Computed values

Formula & Case & Functional & Remark & Result \\
\hline
SiCl adsorbed on Co/Si-terminated CoSi2(110) & - & optB88-vdW//rev-vdW-DF2 & the same calculation in rev-vdW-DF2 missed its lab check & reaction energy to form it from the gases SiH4, HCl and H2 -1.58 eV \\
a-InGaZnO (In:Ga:Zn = 3:2:1) with one O atom replaced by N & site bonds in the undoped host: Ga–O 1.82 Å, Zn–O 1.88 Å, In–O 2.14 Å, EF = E_VBM + Eg, atomic references ½N2 and ½O2 & HSE06 & a learned potential made the glass; not checked against measurements, and a related check on crystals missed; a single hole may be bound too weakly; one site in one model & formation energy in charge state 0 4.48 eV \\